First-principles data

## bare wurtzite ZnO(10-10), C atom (in C2H6Al; bonded to 3 H and Al) of the adsorbed product of the step AlMe3 → AlMe2* + Me*, coverage 0.75 per nm²
HSE06 ΔSCF on r2SCAN+rVV10 geometries results
remark: its lab check passed, but had no case like this; the product may have lower forms
E_B(C 1s) (adsorbate-free surface E_vac = 0, calibrated to one experimental line): 288.71 eV

## RuF₅* → RuF₄* + F* on Ru(0001) precovered with 11.8 F/nm², surface cell area 1.02 nm²
RPBE//rev-vdW-DF2 results
remark: the barrier may be too high, as the path starts above the reactants' lowest state
apparent activation energy relative to the gas-phase reactant: 2.94 eV
transition-state energy relative to that on the clean surface, both referenced to the gas phase: 5.50 eV

## Nb_2 on Si(111):CH₃, one CH₃ per outermost Si atom, most favorable stacked or standing-up configuration
r2SCAN+rVV10 results
minimum intra-cluster Nb-Nb bond length: 2.00 Å
distance to the nearest surface H atom: 2.28 Å
cluster net charge from Bader analysis: 0.23 e
m_s of the cluster (Hirshfeld, net): 2.0 Bohr magnetons
cluster–substrate binding energy excluding the relaxation of the detached cluster (positive = bound): 0.48 eV

## one Co atom adsorbed on two Ag monolayers grown pseudomorphically on Mo(110)
transition-state theory on PBEsol with r2SCAN+rVV10's prefactor results
remark: not checked against measurements; probably depends on the cell's size; the added element's arrangement is assumed
single-path hopping rate in the most favourable direction at 25 °C: 1.6e+06 s⁻¹
single-path hopping rate in the most favourable direction at 100 °C: 3e+07 s⁻¹
single-path hopping rate in the most favourable direction at 250 °C: 8.4e+08 s⁻¹
single-path hopping rate in the most favourable direction at 400 °C: 5.3e+09 s⁻¹